Simulation summary

| compound | space group | functional | remark | ΔH_mix relative to Nb₂O₅ (C2/c) and Ta₂O₅ (C2/c) [meV/atom] |
|---|---|---|---|---|
| NbTa₃O₁₀ | P1, triclinic | WC | doubtful: it includes the strain energy of another functional's geometry | 0.436 |